GGA-PBEsol predicts that rhombohedral Ba₂CuO₂Cl in No. 166 (remark: without LO-TO splitting) has a highest optical phonon frequency at Γ of 645 cm-1. GGA-PBEsol predicts that antiperovskite Lu₃InN in No. 221 (remark: without LO-TO splitting) has a highest optical phonon frequency at Γ of 448 cm-1.